Compound  Space group  Method  Result
Ba₂LuCrO₆  Fm-3m, cubic  r²SCAN+U  avg. Bader vol. (Ba) 21.3 Å^3; avg. Bader vol. (Lu) 11.2 Å^3; avg. Bader vol. (Cr) 6.3 Å^3; avg. Bader vol. (O) 12.5 Å^3
La₃PI₃  I4₁32, cubic  r²SCAN+rVV10  avg. Bader vol. (La) 24.8 Å^3; avg. Bader vol. (P) 32.6 Å^3; avg. Bader vol. (I) 44.8 Å^3
HoCu3Mn4O12  Im-3  r²SCAN+U  avg. Bader vol. (Ho) 11.9 Å^3; avg. Bader vol. (Cu) 9.4 Å^3; avg. Bader vol. (Mn) 6.7 Å^3; avg. Bader vol. (O) 10.3 Å^3
Sc2Co2Zn15  R-3m  r2SCAN  avg. Bader vol. (Sc) 12.7 Å^3; avg. Bader vol. (Co) 14.1 Å^3; avg. Bader vol. (Zn) 14.8 Å^3